Simulation summary

Q: What does RPA+rSE@PBEsol//r²SCAN+rVV10 give for HF on trimethylsilylated α-cristobalite SiO₂(101) (2.4 OSiMe3 and 2.4 OH per nm²) (0.61 intact molecules per nm²) (remark: not checked against measurements; one of several forms of this termination)?
A: The ΔE_ads (negative means binding) is -0.61 eV.